{"formula": "Cd3Hg2S5", "sg": "Imm2", "xc": "Stillinger-Weber (force field)", "remark": "without LO-TO splitting", "top zone-centre optical mode [1/cm]": 375}
{"formula": "tetragonal molybdenum monoboride", "lab value": "MoB (phase not stated): Debye temperature = 553 K (calorimetric, low-temperature specific heat)", "xc": "r²SCAN", "elastic constant C33 [GPa]": 584.0, "elastic constant C44 [GPa]": 227.8, "Poisson's ratio (Hill)": 0.225, "longitudinal wave velocity of the polycrystalline aggregate [km/s]": 8.466, "polycrystalline transverse sound velocity [km/s]": 5.045, "Debye temperature Θ_D from the average sound velocity [K]": 764.4}
{"formula": "VNb2Si2C5", "sg": "P3m1", "xc": "PET-OMat-S (machine-learned potential)", "heat of formation [eV/atom]": 0.1}
{"formula": "GdCoGe3", "sg": "Cmmm", "xc": "r²SCAN", "volume per atom [Å^3/atom]": 18}
{"formula": "Y4Cu4Se3STe4", "sg": "Pm", "xc": "GGA-PBEsol", "hole effective mass (harmonic mean over directions) [m0]": 0.322}
{"formula": "Cr2TaNbC4", "sg": "P2/m", "xc": "GGA-PBEsol", "mean density of states in a window of roughly ±0.2 eV centred on E_F [states/eV per atom]": 0.610, "spin polarization near E_F [%]": 36.10, "VRH shear modulus G [GPa]": 183.9, "E_Hill [GPa]": 455.3, "maximum site-projected spin moment [Bohr magnetons]": 1.523, "Poisson's ratio (Hill)": 0.238}
{"formula": "Na9PTe3", "sg": "Pm-3m", "xc": "PBEsol+D3(BJ)", "Poisson's ratio (Hill)": 0.267, "longitudinal wave velocity of the polycrystalline aggregate [km/s]": 3.953, "polycrystalline transverse sound velocity [km/s]": 2.228, "Debye temperature Θ_D from the average sound velocity [K]": 247.3}
{"formula": "SrCuSb", "sg": "P4/nmm", "xc": "MS-B86bl", "mean density of states in a window of roughly ±0.2 eV centred on E_F [states/eV per atom]": 0.133}